When InGaN2 (P3m1) (+3.6% shear strain between [0001] and [1-100]) is calculated with PET-OMat-S+D3(BJ) (machine-learned potential) (remark: without LO-TO splitting), the ω_max(Γ) is 641 1/cm.
We ran RPBE on hexagonal close-packed palladium (remark: without LO-TO splitting) and found that its ω_max(Γ) is 193 1/cm.